Task: estimate the rev-vdW-DF2 result for Sc₂Zn₃Al in P6₃/mmc, no. 194.
Answer: calculated VBM–CBM gap 0.00 eV